First-principles data

formula  system  method  result
intermediate in the aqueous cleavage of the Sn-O bond of Sn(CH3)(OH)2-OSn(OH)2CH3 (a cluster model of a tin-oxo resist) by H2SO4  3 further explicit waters, etchant at 1 mol/L, its parts already together, a path on which the metal first binds the new group; at this point: with the bond whole and a new group other than water on the metal  B3LYP-D4/C-PCM  distance between the central Sn and the leaving O 2.170 Å
the second intermediate in the aqueous cleavage of the Sn-O bond of Sn(CH3)(OH)2-OSn(OH)2CH3 (a cluster model of a tin-oxo resist) by HF  3 further explicit waters, etchant at 1 mol/L, a path on which the metal first binds the new group; at this point: with the bond whole and a new group other than water on the metal  B3LYP-D4/C-PCM  distance between the central Sn and the leaving O 2.207 Å; internuclear separation R(Sn–F) of the new bond 2.059 Å; bond angle between the newly attached and departing groups 166 degrees
gaseous SnOI⁻  singlet, anion of: iodooxotin  ωB97X-D3(BJ)  R_Sn–O 1.848 Å; R_Sn–I 2.907 Å; I-Sn-O bond angle 106 degrees
SnO₂ cluster model Sn(OH)₂F-OSn(OH)₃ in the intermediate state of its Sn–O bond-breaking reaction with HF in water  3 further explicit waters, etchant at 1 mol/L, a path on which the metal first binds the new group; at this point: with the bond whole and a new group other than water on the metal  B3LYP-D4/C-PCM  distance between the central Sn and the leaving O 2.085 Å